When ordered Al0.75Ga0.25P [P-43m, cubic] (+0.75% uniaxial deformation along [001]) is calculated with DFT (PBEsol), the static dielectric constant is 11.1.
When scandium tantalate [P-1, triclinic] (+1% uniaxial deformation along [100]) is calculated with DFT (PBEsol), the static dielectric constant is 20.2.
We ran DFT (PBE) on the calcium magnesium arsenide CaMg2As2 [P-3m1, trigonal] and found that its static dielectric constant is 16.3.
When ordered Ge0.5Si0.5C [P-4m2, tetragonal] is calculated with DFT (PBEsol), the static dielectric constant is 10.8.